First-principles data

compound	case	functional	remark	a_iso for ⁶⁹Ga [MHz]	principal value of A(⁶⁹Ga) with the smallest magnitude [MHz]	intermediate-magnitude principal value of the ⁶⁹Ga hyperfine tensor [MHz]	largest-magnitude principal value of the ⁶⁹Ga hyperfine tensor [MHz]
amorphous Ga2O3	Ga atom (neighbours O at 1.83, 1.84, 1.86 and 1.86 Å; nearest metal Ga at 2.93 Å; 4.06 Å from the defect) at an O vacancy (charge +1; the missing O was bonded to 3 Ga; nearest metals Ga at 1.9 Å, Ga at 2.4 Å, Ga at 3.0 Å, Ga at 3.2 Å and Ga at 3.7 Å)	DFT-r2SCAN	not checked against measurements; a learned potential made the glass; this method's Ga and In couplings were 30 to 70% too small in two measured radicals; the isotropic part lacks core polarization; this form is never the stable one in HSE06	49.3	46.5	47.4	54.1